| crystal | space group | method | result |
|---|---|---|---|
| DyErLi2S4 | P2/m, #10 | r²SCAN shifted to the HSE06 gap | refractive index in the long-wavelength limit 2.33; ε∞ 5.41; 589 nm refractive index 2.44; Δn(λ → ∞) 0.097; Δn(589 nm) 0.119; Vd 15 |
| F6Fr2KNi | I4/mmm, #139 | r²SCAN+U shifted to the HSE06 gap | refractive index in the long-wavelength limit 1.59; ε∞ 2.52; 589 nm refractive index 1.61; Δn(λ → ∞) 0.059; Δn(589 nm) 0.067; Vd 45 |
| Rb3AuSi4 | Pmmn | r²SCAN shifted to the HSE06 gap | refractive index in the long-wavelength limit 2.91; ε∞ 8.45; 589 nm refractive index 3.14; Δn(λ → ∞) 0.968; Δn(589 nm) 1.037; direct absorption onset at α = 1 μm⁻¹ 1.56 eV |
| Ce2FHTe2 | P-6m2, #187 | r²SCAN shifted to the HSE06 gap | refractive index in the long-wavelength limit 2.56; ε∞ 6.54; 589 nm refractive index 2.78; Δn(λ → ∞) 0.120; Δn(589 nm) 0.175; direct absorption onset at α = 1 μm⁻¹ 2.30 eV |